- ThP$_{2}$O$_{7}$ (R$\bar{3}$): r2SCAN meta-GGA electronic dielectric permittivity ε$_{el}$ (r2SCAN meta-GGA) 2.38
- Cs$_{2}$TlAsI$_{6}$ (Fm$\bar{3}$m): r2SCAN+rVV10 E$_{f}$ -0.94 eV per atom
- Tl$_{2}$MnI$_{6}$ (thallium manganese iodide) (P4/mnc): r2SCAN+U mean atomic volume 38.0 Å^3/atom
- BaInSiF (P4/nmm): HSE06 hybrid DFT calculated band gap E$_{g}$ 0.00 eV
- NbVAs (niobium vanadium arsenide) (P4/nmm): r2SCAN meta-GGA mean atomic volume 15.2 Å^3/atom
- LiCuTiBr$_{6}$ (lithium copper titanium bromide) (P1): r2SCAN+rVV10 mean atomic volume 25.0 Å^3/atom
- MnAl$_{2}$BO$_{6}$ (P2$_{1}$): r2SCAN+U E$_{f}$ -2.83 eV per atom
- Ca$_{2}$MnN$_{3}$ (calcium manganese nitride) (Immm): r2SCAN+rVV10 net magnetization 0.19 μ_B/atom